SiH3Cl* → SiH3* + Cl* on CoSi(100) (Co/Si-terminated) with 2.6 nm⁻² of preadsorbed acetylacetonate, 1.56 nm² cell, acac: acetylacetonate
functional: RPBE//rev-vdW-DF2
remark: the barrier may be too high, as the path starts above the reactants' lowest state
reverse activation barrier from the separately adsorbed products: 0.86 eV
energy of the transition state relative to the gas-phase reactant: 1.31 eV

SiH3CH3* → CH3* + SiH3* step on Si-terminated CoSi2(111) already holding 1.8 PF3* per nm², 1.12 nm² cell
functional: RPBE//rev-vdW-DF2
reverse activation barrier from the separately adsorbed products: 2.21 eV
energy of the transition state relative to the gas-phase reactant: 2.04 eV
energy of the transition state less that on the clean surface, both relative to the gas: -0.06 eV

N2H4* → 2 NH2* on F-precovered Mo(321) (10.8 F/nm²), 1.11 nm² cell
functional: r²SCAN+rVV10//rev-vdW-DF2
remark: the same calculation in rev-vdW-DF2 missed its lab check on clean surfaces' barriers
reverse activation barrier from the separately adsorbed products: 3.11 eV
energy of the transition state less that on the clean surface, both relative to the gas: 1.25 eV

HCOOH* dissociation to HCO* + OH* on Ir(211) with 1.6 acac/nm² preadsorbed, 1.82 nm² cell, acac: acetylacetonate
functional: rev-vdW-DF2
remark: this method missed its lab check on clean surfaces' barriers; the layer has a lower arrangement that the search missed; counts from the reactant's rearranged layer; the top may be too high, as its layer is in a higher form than the reactant's; the search may have missed a lower arrangement of the layer
reverse activation barrier from the separately adsorbed products: 1.54 eV